Simulation summary

crystal & symmetry & system & experimental value & functional & remark & result \\
\hline
Cl₆CsMnV & P312, No. 149 & - & - & r²SCAN+rVV10 & doubtful: the run may have ended in a false, metastable or unconverged electronic or spin state & electronic density of states near the Fermi level (within about 0.4 eV) 0.414 states/eV per atom \\
Bi₃S₆Si & Cmc2₁, No. 36 & Sb atom occupying a Si lattice site (SbSi), substituted fraction x = 1/4 & - & r²SCAN & - & electronic density of states near the Fermi level (within about 0.4 eV) 0.086 states/eV per atom \\
A15 PtTi₃ & - & - & band gap = 0 eV (A15, a metal, no gap) & HSE03 & - & calculated electronic band gap 0.0 eV \\
HfSe₆SnTa & P3m1, No. 156 & - & - & SCAN & - & electronic density of states near the Fermi level (within about 0.4 eV) 0.239 states/eV per atom \\
NiYZn₃ & P2₁/m, No. 11 & - & - & PET-OMat-S (machine-learned potential) & without LO-TO splitting & highest-frequency Γ mode without LO–TO splitting 238 cm-1 \\
(11-20)-oriented rhombohedral vanadium sesquioxide surface & - & 7.2 Å thick layer & - & r²SCAN+D3(BJ)-ATM & - & spin polarization around the Fermi energy 100 % \\
In₂S₃Si & P-1, No. 2 & two-dimensional crystal, 2 ML & - & LDA & - & electron effective mass m* 0.85 m_0 \\
(001)-oriented K₂Pd₃Te₄ surface & Fmmm, No. 69 & 13.5 Å thick layer & - & revTPSS & doubtful: it includes the strain energy of another functional's geometry & surface energy γ 0.1 J/m² \\
(110)-oriented BaInMgSr surface & F-43m, No. 216 & 11.7 Å thick layer & - & r²SCAN+D3(BJ) & - & electronic density of states near the Fermi level (within about 0.2 eV) 0.614 states/eV per atom \\
Pt₂Se₃Te & Pmc2₁, No. 26 & - & - & PET-OMAD-S (machine-learned potential) & - & excess enthalpy over a mechanical mixture of Pnma PtTe₂ and Pnma PtSe₂ -4.945 meV atom⁻¹ \\
FeNb₂ & I4/mmm, No. 139 & - & - & vdW-DF-C09 & doubtful: it includes the strain energy of another functional's geometry & ΔHf 0.0 eV per atom \\
(100)-oriented HgMg₂S₄Zn surface & I-42m, No. 121 & 5.7 Å thick layer & - & r²SCAN+D3(BJ)-ATM+SOC & doubtful: it includes the strain energy of another functional's geometry & surface energy γ 1.1 J/m² \\
(100)-oriented BaMgS₂ surface & Pnma, No. 62 & 14.3 Å thick layer & - & EV93 & - & ionization potential 4.7 eV \\
(10-10)-oriented Sc₂TiZn₆ surface & P6/mmm, No. 191 & 6.4 Å thick layer & - & HSE & - & WF 4.0 eV \\
(010)-oriented AgAu₂In₂ surface & Pmmn, No. 59 & 9.3 Å thick layer & - & HSE & doubtful & electronic density of states near the Fermi level (within about 0.2 eV) 0.228 states/eV per atom \\
Al₃HfNi₄ & P4/mmm, No. 123 & Cd atom occupying an Al lattice site (CdAl) (site 3 of 3), substituted fraction x = 1/12 & - & r²SCAN & - & unit cell dimension a 4.198 angstrom; c-axis length 5.924 angstrom; average nearest-neighbor distance at the 8-coordinate dopant site 2.639 angstrom; atomic volume change ΔΩ/Ω0 1.486 % \\